Calculated properties

HSE12s gives monoclinic Co5InRhNi (Pm, No. 6) (remark: doubtful: it includes the strain energy of another functional's geometry) a formation energy referenced to the R3m phases of Co5In2Ni and Co5Rh2Ni of -136.1 meV atom⁻¹.